First-principles data

A Zn atom (bonded to 5 O and 1 H; to 5 O without the defect; 1.98 Å from the defect) at interstitial H (charge -1; as H on metal; nearest metals In at 1.8 Å, Zn at 2.0 Å, In at 2.8 Å, Ga at 2.9 Å and Zn at 3.2 Å) in amorphous indium gallium zinc oxide with an atomic ratio of In:Ga:Zn = 1:3:2 was studied in r2SCAN meta-GGA (remark: not checked against measurements; a learned potential made the glass; usually not the lowest form at this charge; without the cell's charged background, about 0.2 eV higher per unit of positive charge; with the core hole its sign may differ), where its initial-state Zn 1s binding energy relative to the average for zinc in the defect-free film equals -0.13 eV and its change in the atom's initial-state Zn 1s binding energy on introducing the defect equals -0.07 eV. Sb-doped antipolar orthorhombic Pbca Hf0.5Zr0.5O2 with 6.25% Sb on the cation sites and 1.56% charge-compensating O vacancies on the O sites (unstressed, disorder represented by a single Hf15Zr15Sb2O63 quasirandom cell) was studied in DFT (PBEsol) (remark: not checked against measurements), where its shortest cell edge in the pseudocubic setting equals 5.016 Å, its b_pc (a_pc ≤ b_pc ≤ c_pc) equals 5.084 Å and its longest pseudocubic lattice constant equals 5.253 Å. Within LAK + defect scattering theory, a phosphorus atom occupying a copper lattice site in CuAl2 intermetallic in I4/mcm (remark: not checked against measurements) is found to have a direction-averaged residual resistivity per atomic percent in the dilute limit of 6.21 μΩ cm per at.%. Rh(EtCp) adsorbed on Rh(111) precovered with 4.0 N per nm² (1.01 nm² cell) was studied in rev-vdW-DF2, where its shortest bond from adsorbate Rh to surface Rh equals 2.67 Å, its d_max(C-C) within the adsorbate equals 1.53 Å and its d_max(Rh-C) within the adsorbate equals 2.21 Å.